Simulation summary

Task: estimate the vdW-DF-cx result for a nanosheet of ordered W₀.₅Mo₀.₅S₂ (-1% in-plane uniaxial strain perpendicular to the shortest lattice vector).
Answer: electron affinity (EA) 4.21 eV

Q: What does PBEsol give for a nanosheet of InBr?
A: The electron affinity (EA) is 2.73 eV.

Task: estimate the PBEsol0 result for a nanosheet of SnS₂ (εxx = +4%, other strain components zero, x ∥ shortest lattice vector).
Answer: electron affinity (EA) 4.95 eV

Task: estimate the PBE0@PBE result for a nanosheet of Pb₃BiSb₅Te₁₂.
Answer: electron affinity (EA) 3.95 eV

Task: estimate the HSE06@PBE result for a nanosheet of WTe₂ (biaxial in-plane strain ε = -0.75%) (remark: doubtful: the step to a band edge, which was taken from another method's bands, may not hold here).
Answer: electron affinity (EA) 3.11 eV

Task: estimate the LDA result for a nanosheet of AlBN₂.
Answer: electron affinity (EA) 1.58 eV

Q: What does HSEsol give for a nanosheet of NiSnO₂Cl₂ (-0.75% uniaxial strain along the shortest lattice vector) (remark: doubtful)?
A: The electron affinity (EA) is 3.97 eV.

Task: estimate the HSEsol result for a nanosheet of ordered Sn₀.₅Ge₀.₅Se₂.
Answer: electron affinity (EA) 5.43 eV

Q: What does PBE+D3(BJ) give for a nanosheet of Bi₂STe₂ (remark: doubtful)?
A: The electron affinity (EA) is 5.00 eV.

Q: What does r2SCAN+D3(BJ) give for a sheet of GeP?
A: The electron affinity (EA) is 3.86 eV.

Task: estimate the RPBE result for a nanosheet of MoS₂ (biaxial in-plane strain ε = +2.4%).
Answer: electron affinity (EA) 4.58 eV

Q: What does r2SCAN+D3(BJ) give for a sheet of Ga4SeS3 (+1.6% uniaxial strain in its plane, at right angles to a shortest lattice vector, other dimensions held) (remark: doubtful)?
A: The electron affinity (EA) is 3.76 eV.

Task: estimate the RPBE result for a nanosheet of ZrSnS₂Se₂ (biaxial in-plane strain ε = +2%).
Answer: electron affinity (EA) 6.17 eV

Task: estimate the rSCAN result for a nanosheet of GeGaSbTe₄ (biaxial in-plane strain ε = +3.6%) (remark: doubtful).
Answer: electron affinity (EA) 5.22 eV

Q: What does r2SCAN give for a nanosheet of TlI?
A: The electron affinity (EA) is 2.29 eV.

Task: estimate the LDA result for a nanosheet of ScSbSeTe₂ (remark: doubtful).
Answer: electron affinity (EA) 4.19 eV

Task: estimate the r2SCAN result for a nanosheet of PtSSe (remark: doubtful).
Answer: electron affinity (EA) 4.84 eV

Q: What does r2SCAN give for a nanosheet of BiSbTe₃?
A: The electron affinity (EA) is 4.20 eV.

Task: estimate the PBEsol result for a nanosheet of Al₆Te₃SeS₂ (remark: doubtful).
Answer: electron affinity (EA) 3.87 eV

Q: What does HSE06@PBE give for a sheet of W2Mo2S5Se3 (+3.6% uniaxial strain in its plane, at right angles to a shortest lattice vector) (remark: doubtful)?
A: The electron affinity (EA) is 3.58 eV.

Q: What does r2SCAN give for a nanosheet of NbOBrI?
A: The electron affinity (EA) is 4.48 eV.

Task: estimate the PBEsol result for a nanosheet of GeS (biaxial in-plane strain ε = +3%).
Answer: electron affinity (EA) 3.38 eV

Task: estimate the PBEsol result for a nanosheet of ZnSnO₂ (remark: doubtful).
Answer: electron affinity (EA) 3.09 eV

Task: estimate the PBEsol+D3(BJ) result for a nanosheet of SnSe₂.
Answer: electron affinity (EA) 5.37 eV